* TeSe in P2, neutral Vac(Se) (next to 1 Se and 1 Te), 24-atom host supercell, Se-rich regime: r2SCAN+D4 (remark: doubtful: it includes the strain energy of another functional's geometry) formation energy E_f 1.09 eV
* hafnium titanate in Pc, neutral Vac(O) (next to 2 Hf and 2 Ti), 24-atom supercell, elemental reference states: r²SCAN (remark: doubtful: a label or description may not fit the structure that was computed) formation energy E_f 6.07 eV
* W3MoS3Se5 in P3m1, neutral Vac(S) (site 2 of 3), 36-atom supercell, elemental reference states: SevenNet-0+D3(BJ) (machine-learned potential) formation energy E_f 3.47 eV
* MgZnO2 in Cm, neutral Vac(Zn) (site 1 of 4), 32-atom supercell, elemental reference states: GGA-PBEsol formation energy E_f 6.00 eV